Simulation summary

Calculations on TaCo7 intermetallic [Fm-3m] with r2SCAN yield a formation energy per atom of 0.03 eV atom⁻¹.

Calculations on 2H delafossite AgAlO2 (strained +2.4% in shear between [11-20] and [1-100]) with WC yield a total energy per atom referenced to zero strain of 2.194 meV per atom and a shear stress σs of 2.623 GPa.

With SCAN, we obtain for the silver manganese fluoride AgMnF3 [Pm-3m] a formation energy per atom of -2.12 eV atom⁻¹.

Calculations on the nickel chromium titanium selenide NiCr2TiSe6 [R3] with PBEsol yield a magnetic moment per atom of 0.42 μB per atom.

Calculations on FeAlPb [I4mm] with PBEsol (remark: doubtful: two programs disagree under PBEsol) yield a volume of 17.3 A^3/atom.

Calculations on the calcium palladium copper phosphide Ca2PdCuP2 [P-6m2] (biaxial ε∥ = +1%, (0001) plane) with LDA yield a volume of 18.4 A^3/atom.

With OFR2, we obtain for the tin vanadium sulfide SnV2S6 [C2/m] (AFM, alternating (010) planes) (remark: doubtful: it includes the strain energy of another functional's geometry) a relative energy vs. FM start of 91.00 meV per V atom.

Calculations on Sc4Se3Si [Cmmm] with PET-OMat-S (machine-learned potential) yield a softest optical mode frequency at q = 0 (negative if unstable) of 97.25 cm⁻¹.